| Compound | Symmetry | System | Theory | Remark | Result |
|---|---|---|---|---|---|
| bare (10-10) face of AlN | - | W atom (in C10H24N3W; bonded to 3 N, and to 3 N and Al of the surface) of reacted W(NtBu)2(NMe2)2 (split into C10H24N3W (on Al and N) and C2H6N (on Al)), coverage 0.59 per nm² | PBEsol ΔSCF on r²SCAN+rVV10 geometries | not checked against measurements; other products may be lower; less sure, as electrons probably drifted into a level that the hole pulls down; less sure for a transition metal in a compound | core-level W 4f7/2 binding-energy shift (relative to W bonded to 4 N in gaseous W(NtBu)2(NMe2)2) 0.81 eV |
| Si(100)-(2×1), with one H on each dimer atom | - | band of the antisymmetric deformation of CH3 bonded to O (mixed with the antisymmetric deformation of CH3 bonded to C; umbrella of CH3 bonded to O; 2 modes per cell) at the reacting site after the step Si-H* + Hf(MeCp)2Me(OMe) → Si-Hf(MeCp)2(OMe)* + CH4, 1.2 nm² cell | DFT-PBEsol | the product may have lower forms | harmonic wavenumber (intensity-weighted mean) 1401 cm-1 |
| rutile (TiO2) | - | chromium-on-titanium substitution, charge +1, spin 1/2, about C1 symmetry, nucleus: Cr with 6 O at 1.62 to 2.25 Å, part of the defect and with the most spin | DD-PBE0 on HSE06 geometries | not checked against measurements | quadrupole coupling eQVzz/h of ⁵³Cr -38.1 MHz |
| initially adsorbate-free Al(100) slab with F added at an areal density of 0.8 nm⁻² | - | recoil ejection of F from the surface, kick along the outward normal to the F atom, which has 2 F-Al bonds to the surface and is outermost, 1.27 nm² cell at 0 K | r²SCAN molecular dynamics | this method missed its lab check on differences between elements' cohesive energies; the fragment may still share charge with the slab where its flight was stopped; from the kinematics of one elastic head-on hit from behind, so not a sputtering threshold | minimum He ion energy to give the threshold recoil 10.0 eV; minimum Ne ion energy to give the threshold recoil 5.78 eV; minimum Ar ion energy to give the threshold recoil 6.61 eV; minimum Kr ion energy to give the threshold recoil 9.58 eV; minimum Xe ion energy to give the threshold recoil 13.1 eV; minimum electron energy to give the threshold recoil 47.8 keV |
| amorphous indium gallium zinc oxide with an atomic ratio of In:Ga:Zn = 3:1:1 | - | In atom (bonded to 5 O; 3.66 Å from the defect) at an O vacancy (charge +2; the missing O was bonded to 2 In and 2 Zn; nearest metals Zn at 2.2 Å, In at 2.5 Å, Zn at 2.6 Å, In at 2.7 Å and Zn at 3.6 Å) | DFT-r2SCAN | not checked against measurements; a learned potential made the glass; without the cell's charged background, about 0.2 eV higher per unit of positive charge; with the core hole its sign may differ | initial-state In 1s binding-energy shift (relative to its element's mean in the defect-free film) 0.13 eV; initial-state In 1s binding-energy shift (relative to the same atom without the defect) 0.12 eV |
| (2×1) Ge(100) with H on every dimer atom, one each, after 0.8 nm⁻² of the H is displaced by F | - | removal of one surface atom as GeF(g), 1.28 nm² cell | r²SCAN+rVV10 | not checked against measurements; an upper bound | removal energy (at the easiest site found, with any ligands taken from the surface) 5.04 eV |
| gaseous Se(NH2)(NHtBu)⁺ | - | doublet, cation of: amido(tert-butylamido)selenium | ωB97X-D3(BJ) | the ion is at best metastable | zero-point energy 4.507 eV |
| gas-phase protolysis ScCp2Cl + N2H4 → Sc(NH2NH)CpCl + CpH | - | - | r²SCAN-D4//ωB97X-D3(BJ) | the same calculation in ωB97M-V missed its lab check on transition metals' reaction enthalpies | reaction enthalpy at 298 K 47.5 kJ/mol |
| aqueous [ReO3(C2H4NO2)(H2O)] | - | distorted octahedral, singlet, ligand bound by 1 amine N and 1 carboxyl O; ligand, in any protonation state: glycinate | ωB97M-V/SMD//B3LYP-D4 with no outer waters | - | Wiberg bond order from Re to the ligand's carboxyl O 0.42; Wiberg bond order from Re to the ligand's amine N 0.33; lowest Wiberg bond order from Re to oxo 1.51; highest Wiberg bond order from Re to oxo 1.59; Wiberg bond order from Re to water 0.19 |
| amorphous InGaZnO4 with 6.9 OH per nm² | - | band of the Si-H stretch of SiH2 bonded to two O (the higher in wavenumber of 2 such; one mode per cell) at the reacting site after the step O-H* + O-SiH3* → (O)2SiH2* + H2 (earlier: SiH3(NiPr2) binds at O-H and loses NiPr2 as HNiPr2), 1.2 nm² cell | DFT-PBEsol | such values missed their lab check in r2SCAN+rVV10; one small patch, and a learned potential made the glass; the product may have lower forms | harmonic wavenumber 2141 cm-1 |
| amorphous oxide of In and Ga in the atomic ratio 1:2 | - | Ga atom (bonded to 4 O; 3.22 Å from the defect) at an O vacancy (charge +2; the missing O was bonded to 3 Ga; nearest metals Ga at 2.2 Å, Ga at 2.6 Å, Ga at 2.6 Å, Ga at 3.1 Å and Ga at 3.2 Å) | DFT-r2SCAN | not checked against measurements; a learned potential made the glass; includes a lasting rearrangement of the glass; without the cell's charged background, about 0.2 eV higher per unit of positive charge; with the core hole its sign may differ | initial-state Ga 1s binding-energy shift (relative to its element's mean in the defect-free film) 0.41 eV; initial-state Ga 1s binding-energy shift (relative to the same atom without the defect) 0.32 eV |
| gas-phase dissociative ionization e⁻ + FeCpEt(CO)2 → FeCp(CO)2⁺ + C2H5 + 2 e⁻ | - | - | r²SCAN-D4//ωB97X-D3(BJ) | not checked against measurements | thermochemical threshold energy at 0 K 9.02 eV |
| α-cristobalite SiO2(101) slab with 4.9 single Si–OH groups per square nanometer of surface | - | reaction O-H* + O-AlMe2* → (O)2AlMe* + CH4 (later ligand exchange; following O-H* + AlMe3 → O-AlMe2* + CH4; the grafted Al is bonded to one O and one OH of the surface), 1.63 nm² cell | r²SCAN+rVV10 | - | length of the new Al-O bond in the product 1.71 Å |
| single rhodium adatom at the B-type step edge, with its triangular microfacet, on gold (111) | - | - | transition-state theory on PBEsol with r²SCAN+rVV10's prefactor | the same calculation in r2SCAN+rVV10 missed its lab check on barriers; the adatom is metastable, as it's lower once it enters or rearranges the surface; functionals disagree on its spin; only a scale, as the barrier is under 3 kT | rate per path of hopping on the terrace (400 °C) 1.8e+11 s⁻¹ |
| Mg-doped m-Hf0.25Zr0.75O2 (P21/c), 6.25 cat% Mg, with 3.12% compensating O vacancies | - | stress-free, one quasi-random Zr23Hf7Mg2O62 cell | r²SCAN+rVV10 | - | mean Born effective charge of Mg 2.25 e; mean Born effective charge of Zr 5.20 e; mean Born effective charge of Hf 5.13 e; mean Born effective charge of O -2.58 e |
| 4H-SiC | P63mc | Cl on C's site, 4H polytype, hexagonal (h) C site, charge -1, no free-carrier scattering, 1e20 defects/cm³ | PBEsol (partly with r²SCAN force constants) + T-matrix and Boltzmann transport | the same calculation in r2SCAN missed its lab check on dopants that give free carriers; the defect's scattering is probably a little low; from a small supercell, whose images affect the defect strongly | lattice thermal conductivity at 300 K (perpendicular to c) 195 W/(m K); lattice thermal conductivity at 300 K (along c) 173 W/(m K) |